First-principles data

r²SCAN+rVV10 predicts that the (101) surface of LuPd (Cmcm) has a work function of 3.58 eV.
r2SCAN gives the (11-22) surface of Nb2Co3Ge (P63/mmc) a work function of 4.26 eV.
r²SCAN+rVV10 predicts that a (20-25)-oriented surface of zirconium silver mercury antimonide Zr15Ag2Hg2Sb (#166) has a work function of 4.07 eV.
r2SCAN predicts that a (10-11)-oriented surface of molybdenum technetium carbide Mo2Tc2C3 (#194) has a work function of 4.86 eV.
r2SCAN predicts that the (10-11) surface of Ti5Si3C (P63/mcm) has a work function of 3.67 eV.
r2SCAN predicts that the (01-14) surface of Ti3Ga2N2 (P-3m1) has a work function of 3.70 eV.
r2SCAN predicts that a (20-3)-oriented surface of nickel copper germanide NiCu4Ge (#11) (NM calculation) has a work function of 4.81 eV.
r2SCAN gives a (01-12)-oriented surface of RhPd5 intermetallic (#164) a work function of 5.13 eV.
r2SCAN predicts that a (10-17)-oriented surface of TiAl3 intermetallic (#166) has a work function of 4.19 eV.
r2SCAN gives a (0001)-oriented surface of vanadium molybdenum rhenium nitride VMoReN3 (#166) a work function of 7.24 eV.
r2SCAN gives a (301)-oriented surface of barium magnesium silicide BaMg4Si2 (#136) a work function of 2.98 eV.
r2SCAN gives the (015) surface of V5GaC2 (Immm) a work function of 3.82 eV.
r2SCAN predicts that a (10-11)-oriented surface of titanium copper oxide Ti6Cu8O3 (#147) has a work function of 3.97 eV.
r2SCAN predicts that a (211)-oriented surface of zirconium silicide Zr2Si (#140) has a work function of 4.00 eV.
r²SCAN+rVV10 predicts that a (10-14)-oriented surface of SrSn2Bi intermetallic (#166) has a work function of 3.93 eV.
r2SCAN gives a (211)-oriented surface of L12 Pt3Pb a work function of 4.61 eV.